First-principles data

Crystal & System & Theory & Result \\
\hline
gaseous WCl5(OH2) & name: aquapentachlorotungsten & ωB97X-D3(BJ) & shortest W-Cl distance (center to ligand) 2.233 Å; longest W-Cl distance (center to ligand) 2.317 Å; W-O distance 2.256 Å; smallest Cl-W-Cl angle 89 degrees; largest Cl-W-Cl angle 171 degrees; smallest Cl-W-O angle 80 degrees \\
gaseous WCl5(PMe3) & name: pentachloro(trimethylphosphine)tungsten & ωB97X-D3(BJ) & shortest W-Cl distance (center to ligand) 2.275 Å; longest W-Cl distance (center to ligand) 2.323 Å; W-P distance 2.551 Å; smallest Cl-W-Cl angle 88 degrees; largest Cl-W-Cl angle 174 degrees; smallest Cl-W-P angle 77 degrees \\
gaseous WCl4(NH2)⁻ & triplet, anion of: amidotetrachlorotungsten & ωB97X-D3(BJ) & shortest W-Cl distance (center to ligand) 2.316 Å; longest W-Cl distance (center to ligand) 2.406 Å; W-N distance 1.912 Å; smallest Cl-W-Cl angle 91 degrees; largest Cl-W-Cl angle 174 degrees; smallest Cl-W-N angle 87 degrees \\
gaseous WCl5(NH2) & - & PBE0-D3(BJ) & shortest W-Cl distance (centre to ligand) 2.280 Å; longest W-Cl distance (centre to ligand) 2.311 Å; W-N distance (centre to ligand) 1.937 Å; intrinsic atomic orbital charge on the central W 1.42 e; Bader charge on the central W 2.65 e \\
gaseous WCl5(OH)⁺ & doublet, cation of: pentachloro(hydroxo)tungsten & ωB97X-D3(BJ) & shortest W-Cl distance (center to ligand) 2.194 Å; longest W-Cl distance (center to ligand) 2.442 Å; W-O distance 1.810 Å; smallest Cl-W-Cl angle 63 degrees; largest Cl-W-Cl angle 158 degrees; smallest Cl-W-O angle 84 degrees \\
gaseous WCl5(OiPr) & name: pentachloro(isopropoxo)tungsten & ωB97X-D3(BJ) & shortest W-Cl distance (center to ligand) 2.281 Å; longest W-Cl distance (center to ligand) 2.322 Å; W-O distance 1.793 Å; smallest Cl-W-Cl angle 86 degrees; largest Cl-W-Cl angle 179 degrees; smallest Cl-W-O angle 85 degrees \\